1. PbHg2ZnTe2S2 [Pmm2, No. 25]: DFT-PBEsol (remark: doubtful: the cell and its end members may not have kept one structure) excess enthalpy over a mechanical mixture of Pmm2 PbHg2ZnTe4 and Pmm2 PbHg2ZnS4 61.46 meV per atom
2. WRu3 [P63/mmc, No. 194], lattice fixed to that of TaRu3: DFT-r2SCAN average nearest-neighbour interatomic distance 2.700 Å, average distance from the W site to its 12 nearest neighbors 2.739 Å
3. Ba2ZnCd3O6 [C2, No. 5]: WC m_e* 0.23 m₀
4. HgGeF6 [R-3, No. 148]: DFT-r2SCAN static dielectric constant ε_0 7.1
5. MgLu2O4 [Imma, No. 74]: DFT-r2SCAN (remark: without LO-TO splitting) top zone-centre optical mode 683 cm⁻¹
6. MoPtO4 [I41md, No. 109], lattice fixed to that of MnPtO4: DFT-r2SCAN D(E) averaged from about 0.4 eV below to about 0.4 eV above E_F 0.509 states/eV per atom
7. Ti3Mo3SnGe [R3]: DFT-r2SCAN (remark: doubtful) ab-plane electron-phonon resistivity at 300 K 226.4 uOhm cm, phonon-limited resistivity along the c axis at 300 K 199.3 uOhm cm, λ 1.177, average distance an electron travels between collisions at 300 K 0.959 nm
8. Cd2Hg2SSeTe2 [Cmm2, No. 35]: PET-OMAD-S (machine-learned potential) S-wave velocity of the polycrystalline material 1.353 km/s, Θ_D (elastic) 145.6 K
9. AgGa4AlTe8 [P-42m]: DFT (LDA) (remark: doubtful: the gap is so narrow that the bands may be inverted) m_e* 0.31 m₀
10. Na2YSbTe4 [P2/m, No. 10]: DFT-r2SCAN static dielectric constant ε_0 36.6
11. Si2Al [P4/mmm, No. 123]: AM05 D(E) averaged from about 0.2 eV below to about 0.2 eV above E_F 0.387 states/eV per atom, ⟨v_F⟩ 10.21 10⁵ m/s
12. BeCd3Te3S [Cm, No. 8], lattice fixed to that of BeZn3Te3S: DFT-HSE06 calculated bandgap energy 2.16 eV
13. W2Sn2SSe7 [P3m1]: TASK D(E) averaged from about 0.4 eV below to about 0.4 eV above E_F 0.125 states/eV per atom
14. Pd2AgSn [Fm-3m, No. 225]: LAK D(E) averaged from about 0.2 eV below to about 0.2 eV above E_F 0.387 states/eV per atom, ⟨v_F⟩ 9.497 10⁵ m/s
15. Sr3Sc2O6 [I4/mmm, No. 139]: r²SCAN+rVV10 m_e* 1.31 m₀
16. LiCd2GaS4 [I-42m], -3% biaxial strain in the (001) plane: DFT-PBEsol energy relative to the unstrained structure 6.123 meV per atom, mean in-plane stress σ_∥ (positive = tensile) -1.516 GPa